With DFT-LDA, we obtain for NiCo2W3Ti6 (Cmmm) (remark: doubtful: it includes the strain energy of another functional's geometry) a ΔE_f of -0.22 eV/atom.

Calculations on bromine incorporated on the oxygen sublattice (Br_O) (2-fold site) in strontium orthovanadate (R-3m) (substitution level 1/16) with AM05 yield a net μ_spin per cell of 1 Bohr magnetons and a largest atomic spin magnetic moment of 0.832 Bohr magnetons.